| Formula | Space group | Case | Method | Result |
|---|---|---|---|---|
| (110) orthorhombic La2RhSn4 surface | #38 | 4.8 Å thick layer | optB88-vdW | E_vac − EF 3.51 eV |
| (110) tetragonal GaSbSn2 surface | #122 | 4.5 Å thick layer | PBEsol | E_vac − EF 4.32 eV |
| (001) monoclinic americium(II) iodide surface | #14 | 7.6 Å thick layer | r²SCAN+SOC | largest single-site spin moment (m_max) 6.726 μ_B; maximum absolute local orbital moment 0.203 μ_B |
| monoclinic Br4KRb2Tl | #10 | Te dopant on a Br site (TeBr) (next to 2 K, 3 Rb and 1 Tl), substitution level 1/16 | PBEsol | energy of substitution 3.05 eV |
| tetragonal Hf2MgPd9 | #123 | Zn dopant on a Pd site (ZnPd) (site 2 of 4), substitution level 1/18 | rev-vdW-DF2 | mean density of states in a window of roughly ±0.4 eV centred on EF 0.298 states/eV per atom |
| ZrSi2 | C2/c | - | r²SCAN+rVV10 | mean density of states in a window of roughly ±0.4 eV centred on EF 0.253 states/eV per atom |
| Pb4CdS5 | I4 | (110) surface, 19.4 Å film | HSE06 | IP 4.83 eV |
| (110) tetragonal Mg4NiRh surface | #123 | 4.4 Å thick layer | HSE06 | mean density of states in a window of roughly ±0.2 eV centred on EF 0.451 states/eV per atom |